When TiMo2Sn in Ama2 is calculated with r2SCAN meta-GGA, the Drude plasma frequency is 2.09 eV, the rms band velocity at the Fermi level is 2.73 ×10⁵ m/s, the ρ·λ is 33.0 ×10⁻¹⁶ Ω m², the lowest plasma frequency ωp is 1.81 eV, the Drude plasma energy (maximum over directions) is 2.47 eV and the resistivity–mean free path product along the best axis is 25.3 ×10⁻¹⁶ Ω m². When WFe2Ni in I-4m2 is calculated with r2SCAN meta-GGA, the Drude plasma frequency is 4.56 eV, the rms band velocity at the Fermi level is 4.10 ×10⁵ m/s, the ρ·λ is 10.5 ×10⁻¹⁶ Ω m², the lowest plasma frequency ωp is 4.33 eV, the Drude plasma energy (maximum over directions) is 4.67 eV and the resistivity–mean free path product along the best axis is 10.0 ×10⁻¹⁶ Ω m². We ran r2SCAN meta-GGA on calcium platinum oxide (CaPt2O6) in P-31m and found that its Drude plasma frequency is 1.20 eV, its rms band velocity at the Fermi level is 1.05 ×10⁵ m/s, its ρ·λ is 39.4 ×10⁻¹⁶ Ω m², its lowest plasma frequency ωp is 1.13 eV, its Drude plasma energy (maximum over directions) is 1.24 eV and its resistivity–mean free path product along the best axis is 38.0 ×10⁻¹⁶ Ω m². When barium rhodium iridium germanide (Ba2Rh3IrGe4) in P-4m2 is calculated with r2SCAN meta-GGA, the Drude plasma frequency is 3.09 eV, the rms band velocity at the Fermi level is 5.98 ×10⁵ m/s, the ρ·λ is 32.5 ×10⁻¹⁶ Ω m², the lowest plasma frequency ωp is 2.62 eV, the Drude plasma energy (maximum over directions) is 3.86 eV and the resistivity–mean free path product along the best axis is 24.4 ×10⁻¹⁶ Ω m². We ran r2SCAN meta-GGA on the La-Zn-Sn compound La2Zn3Sn3 in Pmmm and found that its Drude plasma frequency is 4.84 eV, its rms band velocity at the Fermi level is 6.95 ×10⁵ m/s, its ρ·λ is 15.5 ×10⁻¹⁶ Ω m², its lowest plasma frequency ωp is 4.39 eV, its Drude plasma energy (maximum over directions) is 5.32 eV and its resistivity–mean free path product along the best axis is 13.4 ×10⁻¹⁶ Ω m². When YSc2Al9 in P4/mmm is calculated with r2SCAN meta-GGA, the Drude plasma frequency is 5.67 eV, the rms band velocity at the Fermi level is 8.75 ×10⁵ m/s, the ρ·λ is 14.2 ×10⁻¹⁶ Ω m², the lowest plasma frequency ωp is 5.49 eV, the Drude plasma energy (maximum over directions) is 5.76 eV and the resistivity–mean free path product along the best axis is 13.7 ×10⁻¹⁶ Ω m². When the La-Mg-Bi compound La3Mg2Bi6 in C2/m is calculated with r2SCAN+rVV10, the Drude plasma frequency is 3.87 eV, the rms band velocity at the Fermi level is 11.9 ×10⁵ m/s, the ρ·λ is 40.2 ×10⁻¹⁶ Ω m², the lowest plasma frequency ωp is 0.47 eV, the Drude plasma energy (maximum over directions) is 4.74 eV and the resistivity–mean free path product along the best axis is 26.7 ×10⁻¹⁶ Ω m². When the Y-Ag-Zn compound Y4AgZn3 in R-3m is calculated with r2SCAN meta-GGA, the Drude plasma frequency is 3.46 eV, the rms band velocity at the Fermi level is 3.80 ×10⁵ m/s, the ρ·λ is 16.8 ×10⁻¹⁶ Ω m², the lowest plasma frequency ωp is 3.35 eV, the Drude plasma energy (maximum over directions) is 3.51 eV and the resistivity–mean free path product along the best axis is 16.1 ×10⁻¹⁶ Ω m². We ran r2SCAN+U on AgCuPd2F8 in C2/m and found that its Drude plasma frequency is 0.77 eV, its rms band velocity at the Fermi level is 0.79 ×10⁵ m/s, its ρ·λ is 75.4 ×10⁻¹⁶ Ω m², its lowest plasma frequency ωp is 0.62 eV, its Drude plasma energy (maximum over directions) is 0.96 eV and its resistivity–mean free path product along the best axis is 54.4 ×10⁻¹⁶ Ω m². When Mo2PtC in P-3m1 is calculated with r2SCAN meta-GGA, the Drude plasma frequency is 6.04 eV, the rms band velocity at the Fermi level is 5.03 ×10⁵ m/s, the ρ·λ is 7.30 ×10⁻¹⁶ Ω m², the lowest plasma frequency ωp is 4.40 eV, the Drude plasma energy (maximum over directions) is 6.71 eV and the resistivity–mean free path product along the best axis is 6.13 ×10⁻¹⁶ Ω m². When the Gd-Mg compound GdMg in P4/mmm is calculated with r2SCAN meta-GGA, the Drude plasma frequency is 2.38 eV, the rms band velocity at the Fermi level is 2.99 ×10⁵ m/s, the ρ·λ is 27.5 ×10⁻¹⁶ Ω m², the lowest plasma frequency ωp is 2.32 eV, the Drude plasma energy (maximum over directions) is 2.41 eV and the resistivity–mean free path product along the best axis is 26.5 ×10⁻¹⁶ Ω m². When the La-Ir-Zn compound La2IrZn2 in C2/m is calculated with r2SCAN meta-GGA, the Drude plasma frequency is 3.04 eV, the rms band velocity at the Fermi level is 3.54 ×10⁵ m/s, the ρ·λ is 20.2 ×10⁻¹⁶ Ω m², the lowest plasma frequency ωp is 2.57 eV, the Drude plasma energy (maximum over directions) is 3.37 eV and the resistivity–mean free path product along the best axis is 17.5 ×10⁻¹⁶ Ω m². We ran r2SCAN meta-GGA on the Ca-Mg-Ir-Ga compound Ca2MgIr4Ga3 in P-4m2 and found that its Drude plasma frequency is 3.35 eV, its rms band velocity at the Fermi level is 5.12 ×10⁵ m/s, its ρ·λ is 24.5 ×10⁻¹⁶ Ω m², its lowest plasma frequency ωp is 2.50 eV, its Drude plasma energy (maximum over directions) is 3.70 eV and its resistivity–mean free path product along the best axis is 20.1 ×10⁻¹⁶ Ω m². We ran r2SCAN meta-GGA on the Fe-Mn-Sn compound Fe2MnSn in I4mm and found that its Drude plasma frequency is 1.66 eV, its rms band velocity at the Fermi level is 1.78 ×10⁵ m/s, its ρ·λ is 37.3 ×10⁻¹⁶ Ω m², its lowest plasma frequency ωp is 1.58 eV, its Drude plasma energy (maximum over directions) is 1.69 eV and its resistivity–mean free path product along the best axis is 36.5 ×10⁻¹⁶ Ω m². When strontium palladium tin germanide (Sr2Pd3SnGe4) in P-4m2 is calculated with r2SCAN meta-GGA, the Drude plasma frequency is 4.24 eV, the rms band velocity at the Fermi level is 6.45 ×10⁵ m/s, the ρ·λ is 18.7 ×10⁻¹⁶ Ω m², the lowest plasma frequency ωp is 2.85 eV, the Drude plasma energy (maximum over directions) is 4.78 eV and the resistivity–mean free path product along the best axis is 15.1 ×10⁻¹⁶ Ω m². When the Y-Ti-Sn compound YTiSn in P4/nmm is calculated with r2SCAN meta-GGA, the Drude plasma frequency is 2.60 eV, the rms band velocity at the Fermi level is 3.99 ×10⁵ m/s, the ρ·λ is 30.0 ×10⁻¹⁶ Ω m², the lowest plasma frequency ωp is 1.65 eV, the Drude plasma energy (maximum over directions) is 2.96 eV and the resistivity–mean free path product along the best axis is 23.4 ×10⁻¹⁶ Ω m².